DFT results

formula  symmetry  system  functional  result
Au1 C1 Mo2  R-3m  -  MACE-MPA-0 (machine-learned potential)  formation energy 0.02 eV/atom
Al1 Hg3 La1  I4mm  +0.5% biaxial strain parallel to (001)  HSEsol  electronic density of states near the Fermi level (within about 0.2 eV) 0.328 states/eV per atom
As1 Na1 Se2  R3m  -  PBEsol  hole conductivity effective mass (directional harmonic mean) 0.674 m0; isotropic shear modulus μ (Hill approximation) 23.00 GPa; VRH Young's modulus 58.93 GPa; single-crystal elastic constant C11 88.62 GPa; single-crystal elastic constant C12 28.31 GPa
Al2 C1  P-3m1  at the lattice parameters of Al2B  optB86b-vdW  electronic density of states near the Fermi level (within about 0.2 eV) 0.394 states/eV per atom